the aqueous oxidation of the Si-Si bond of SiH-Si under the dimer of a nine-atom cage cut from Si(100) and capped with H (a cluster model of silicon) by HO2⁻, 3 further explicit waters, etchant at 1 mol/L, multistep oxidation / ωB97M-V/SMD//B3LYP-D4 (remark: this method missed its lab check) / Gibbs energy barrier at 25 °C (largest rise from the reactants or any minimum reached first) 45.5 kJ/mol / log10 of the Eyring rate per bond in s⁻¹ (25 °C, 1 mol/L of etchant) 4.8 / log10 of the second-order Eyring rate constant per bond in L mol⁻¹ s⁻¹ (25 °C, dilute limit) 4.8